Calculated properties

With DFT-r2SCAN, we obtain for Cs2F6KLu (No. 87) a number of electrons in occupied 5p states per Cs atom of 5.9, a normalized first moment of the occupied Cs 5p projected density of states about the VBM of -5.66 eV, a number of electrons in occupied 3p states per K atom of 6.0, a normalized first moment of the occupied K 3p projected density of states about the VBM of -10.02 eV, a number of electrons in occupied 5d states per Lu atom of 1.1 and a normalized first moment of the occupied Lu 5d projected density of states about the VBM of -2.43 eV.
Calculations on TlZnScCl6 (P-31c) with r2SCAN+rVV10 yield a number of electrons in occupied 6s states per Tl atom of 2.0, a normalized first moment of the occupied Tl 6s projected density of states about the VBM of -2.70 eV, a number of electrons in occupied 6p states per Tl atom of 0.7, a number of electrons in occupied 3d states per Zn atom of 10, a normalized first moment of the occupied Zn 3d projected density of states about the VBM of -5.42 eV and a number of electrons in occupied 3d states per Sc atom of 1.5.